Simulation summary

Compound; Symmetry; System; Theory; Remark; Result; experiment
O10Ta3V; #6; +3.6% biaxial strain in the (001) plane; vdW-DF-cx; doubtful; mean electron mass 3.34 electron masses; -
Ta2WMoS8; Pmm2; -3% biaxial strain in the (010) plane; r2SCAN+D3(BJ); -; "density of states within about 0.4 eV of the Fermi level 0.403 states/eV per atom; energy relative to the unstrained cell 31.91 meV/atom; mean in-plane stress, positive in tension -9.220 GPa"; -
ZrO2; P42/nmc; +1.12% shear strain between [110] and [001]; GGA-PBE; -; theoretical smallest direct gap 4.077 eV; ZrO2 (tetragonal, P42/nmc): smallest direct gap = 5.87 eV (film, nanostructure, 5 nm layers in Al2O3 nanolaminate, Al2O3 absorption subtracted, optical transmission and reflection)
corundum-type Mg4O9Ta2; #165; -1.2% biaxial strain in the (11-20) plane; MACE-MPA-0 (machine-learned potential); -; "energy relative to the unstrained cell 2.934 meV/atom; mean in-plane stress, positive in tension -3.556 GPa"; -